First-principles data

compound; symmetry; theory; result
RbLiGa2H8; #148; r2SCAN meta-GGA; "hole mass (in the ab plane) 2.0 m_e; hole mass (along c) 1.5 m_e"
monoclinic double perovskite Sr2ScNbO6; -; r2SCAN meta-GGA; "hole mass (at 7° from a) 3.4 m_e; hole mass (at 7° from the normal to the ab plane) 3.7 m_e; hole mass (along b) 4.0 m_e"
C3H14F5N; #2; r²SCAN+rVV10; "hole mass (at 22° from b) 6.7 m_e; hole mass (at 13° from a) 9.5 m_e; hole mass (at 11° from [11−1]) 37 m_e"
RbKNiBr4; P21/m; r²SCAN+U+rVV10; "hole mass (along b) 2.8 m_e; hole mass (at 10° from c) 7.1 m_e; hole mass (at 10° from the normal to the bc plane) 17 m_e"
Li2PbUO6; #146; r2SCAN meta-GGA; "hole mass (in the ab plane) 1.6 m_e; hole mass (along c) 1.2 m_e"
Sr2SnO2Se2; C2/m; r2SCAN meta-GGA; "hole mass (along c) 0.40 m_e; hole mass (along b) 2.2 m_e; hole mass (normal to the bc plane) 10 m_e"
Cs3CuCl5; #72; r²SCAN+rVV10; "hole mass (along c) 4.3 m_e; hole mass (along b) 4.5 m_e; hole mass (along a) 14 m_e"
BaAuScSe3; #63; r²SCAN+rVV10; "hole mass (along a) 0.31 m_e; hole mass (along c) 0.92 m_e; hole mass (along b) 2.7 m_e"
K2BaMnV2O8; #164; r²SCAN+U; hole mass (in the ab plane) 18 m_e
KCuInCl6; #5; r²SCAN+rVV10; "hole mass (at 13° from [10−1]) 4.1 m_e; hole mass (at 13° from [101]) 34 m_e"
MnAs3O9; #20; r²SCAN+U; "hole mass (along b) 7.5 m_e; hole mass (along a) 12 m_e; hole mass (along c) 15 m_e"
SrGa2P2; #166; r2SCAN meta-GGA; "hole mass (in the ab plane) 0.35 m_e; hole mass (along c) 0.080 m_e"
CaAl4Se7; #31; r²SCAN+rVV10; "hole mass (along c) 0.86 m_e; hole mass (along b) 7.9 m_e; hole mass (along a) 9.7 m_e"
Ca4P6O19; #2; r2SCAN meta-GGA; hole mass (at 3° from c) 19 m_e
LaAg5S4; #12; r2SCAN meta-GGA; "hole mass (at 15° from a) 0.41 m_e; hole mass (at 15° from the normal to the ab plane) 1.2 m_e; hole mass (along b) 5.0 m_e"
cadmium orthogermanate; #70; r2SCAN meta-GGA; "hole mass (along a) 2.0 m_e; hole mass (along c) 3.0 m_e; hole mass (along b) 8.2 m_e"